r²SCAN run on Cr-doped Σ3 (112)[1-10] symmetric tilt grain boundary of fcc Cu, area per solute atom of 0.63 nm² (remark: this method missed its lab check) finished: ΔE_seg for the most stable segregation site, bulk Cu substitutional reference (negative = attractive) = -0.18 eV
PBEsol run on Mo segregant at the N-terminated Cu(111)/TiN(111) coincidence interface, 0.66 nm² of interface per solute atom, surface cell ratio 4:3, relative rotation 30°, residual TiN strain -2.4% / -2.4% (remark: not checked against measurements; an idealized interface, with no sites tried inside the TiN; the two sides sheared, so it depends on the coverage) finished: ΔE_seg for the most stable segregation site, bulk Cu substitutional reference (negative = attractive) = -1.89 eV
RPBE+D4 run on Mn at the coincidence interface of Cu(111) with two sheets of 2H-MoS2, 1.04 nm² of interface per solute atom, surface cell ratio 19:12, relative rotation 6.6°, residual MoS2 strain -0.2% / -0.2% (remark: not checked against measurements; an idealized interface, with no sites tried inside the MoS2) finished: ΔE_seg for the most stable segregation site, bulk Cu substitutional reference (negative = attractive) = -0.09 eV
PBEsol run on Se impurity at the coincidence interface of (111)-oriented Cu and (0001)-oriented Ru, one solute atom per 0.72 nm², with Ru strained -2.7% and -2.7% to fit a 13:12 surface-cell match at 16.1° rotation (remark: not checked against measurements; an idealized interface, with no sites tried inside the Ru) finished: ΔE_seg for the most stable segregation site, bulk Cu substitutional reference (negative = attractive) = -0.44 eV